First-principles data

Q: What does WC give for half-Heusler IrNbSn?
A: The volume is 19.6 Å³ per atom.

Task: estimate the DFT-PBEsol result for TiMoGeC3 [P3m1].
Answer: volume 12.5 Å³ per atom

Q: What does PET-MAD-S 1.6 (machine-learned potential) give for Ga5InP3Sb3 [P3m1]?
A: The volume is 25.3 Å³ per atom.

Q: What does DFT-PBEsol give for AsNb2P [Cm]?
A: The volume is 16.3 Å³ per atom.

Task: estimate the DFT (r2SCAN) result for AlAs2Ga4N3 [P1].
Answer: volume 14.9 Å³ per atom

Task: estimate the DFT-PBEsol result for K5AuBr4 [C2/m].
Answer: volume 35.4 Å³ per atom

Task: estimate the r²SCAN+D3(BJ) result for As2F2O6Sn [P-3m1].
Answer: volume 14.4 Å³ per atom

Task: estimate the hybrid DFT (HSE06) result for B19 MoRh [Pmma].
Answer: volume 14.2 Å³ per atom